First-principles data

ordered Hf₁.₅Ti₀.₅Pd in P4mm; HSE12s; theoretical band gap: 0.00 eV